With r2SCAN, we obtain for Nb$_2$ZrH$_4$ [#88] a ΔH$_f$ of -0.37 eV/atom.
Calculations on Zn$_2$CaP$_2$ [#164] with HSE06 yield a ΔH$_f$ of -0.81 eV/atom.
With r²SCAN+D4, we obtain for YCuS2 [Pnma] a ΔH$_f$ of -1.61 eV/atom.
With PBE, we obtain for hexagonal TmPt<sub>2</sub>B [P6<sub>2</sub>22, no. 180] a ΔH$_f$ of -1.02 eV/atom.
Calculations on SnIrZr [#190] with PBE yield a ΔH$_f$ of -0.74 eV/atom.
Calculations on U$_2$Y$_5$O$_{12}$ [#1] with r²SCAN+U yield a ΔH$_f$ of -3.89 eV/atom.
With r2SCAN, we obtain for Pb$_3$TlSrCs$_3$ [#12] a ΔH$_f$ of -0.41 eV/atom.
Calculations on MgTi4MnBi2 [I4/mcm] with r2SCAN yield a ΔH$_f$ of -0.12 eV/atom.
Calculations on Sr2CdGe [Fm-3m] with r2SCAN yield a ΔH$_f$ of -0.50 eV/atom.
With r²SCAN+U, we obtain for InBi$_2$LuO$_6$ [#146] a ΔH$_f$ of -2.12 eV/atom.
Calculations on TaO [#221] (spin polarization neglected) with PBE yield a ΔH$_f$ of -1.96 eV/atom.
With r²SCAN+rVV10, we obtain for ScCuCaTe$_3$ [#63] a ΔH$_f$ of -1.24 eV/atom.
With r2SCAN, we obtain for KNaNbOF5 [Pna21] a ΔH$_f$ of -3.24 eV/atom.
With PBEsol, we obtain for LiGeBO$_4$ [#82] a ΔH$_f$ of -2.16 eV/atom.
With r²SCAN+rVV10, we obtain for CuCsCl$_3$ [#147] a ΔH$_f$ of -1.35 eV/atom.
Calculations on MnB$_4$ [#71] with r2SCAN yield a ΔH$_f$ of -0.22 eV/atom.
Calculations on ScBa$_2$HO$_3$ [#107] with r2SCAN yield a ΔH$_f$ of -2.80 eV/atom.
With r2SCAN, we obtain for NiFe$_4$ [#166] a ΔH$_f$ of -0.04 eV/atom.
Calculations on Ni$_2$NbScSi$_2$ [#31] with r2SCAN yield a ΔH$_f$ of -0.81 eV/atom.
With r²SCAN+rVV10, we obtain for Ta12Os4PdSe2 [I4/mmm] a ΔH$_f$ of -0.30 eV/atom.
Calculations on CrO2H [Pnnm] with r2SCAN yield a ΔH$_f$ of -1.92 eV/atom. Experimentally, Cr2O3(H2O) (phase not stated) has a formation enthalpy of -358 kcal/mol (298 K).
With r²SCAN+rVV10, we obtain for OsKO$_3$F$_3$ [#146] a ΔH$_f$ of -1.87 eV/atom.
Calculations on LiB$_2$F$_7$ [#2] with r2SCAN yield a ΔH$_f$ of -3.10 eV/atom.
With r2SCAN, we obtain for ScNiAl4Si2 [R-3m] a ΔH$_f$ of -0.43 eV/atom.
With r²SCAN+rVV10, we obtain for ScSr$_3$P$_3$ [#161] a ΔH$_f$ of -1.37 eV/atom.
With r2SCAN, we obtain for AuBe5 [F-43m] a ΔH$_f$ of -0.09 eV/atom.
Calculations on In$_3$Zr$_2$Sc$_3$ [#193] with r2SCAN yield a ΔH$_f$ of -0.39 eV/atom.
With r²SCAN+U, we obtain for MoWZnO$_4$ [#46] a ΔH$_f$ of -1.75 eV/atom.
Calculations on Cd2Os2O7 [Fd-3m] with r2SCAN yield a ΔH$_f$ of -1.24 eV/atom.
With PBE, we obtain for Be$_2$Cr [#194] a ΔH$_f$ of -0.23 eV/atom.
With r²SCAN+rVV10, we obtain for AuCs$_5$Se$_2$ [#129] a ΔH$_f$ of -1.04 eV/atom.
With r²SCAN+rVV10, we obtain for Cr$_2$Bi$_6$O$_{15}$ [#37] a ΔH$_f$ of -1.60 eV/atom.